DFT results

## regular As–As bond with a single additional N atom, near the Al$_{2}$O$_{3}$/As-terminated In$_{0.5}$Ga$_{0.5}$As(001) interface, 1.2 Å into the In0.5Ga0.5As from interface 1, the upper As-terminated (001) face of In0.5Ga0.5As against Al2O3
r²SCAN results
remark: one site in one model; a metastable level in HSE06; includes a wider rearrangement of the stack; the same calculation in HSE06 missed its lab check
(+1/0) charge transition level above the VBM of In$_{0.5}$Ga$_{0.5}$As: 0.01 eV